DFT results

Task: estimate the LDA result for SrCuO2 (No. 63).
Answer: formation enthalpy -2.07 eV per atom